First-principles data

[PBEsol+U] Mg4Zn3O7 (magnesium zinc oxide) (R3m) (remark: doubtful: it includes the strain energy of another functional's geometry): E_rel (reference: R-3m ordering, 14% unlike pairs) = -1.403 meV atom⁻¹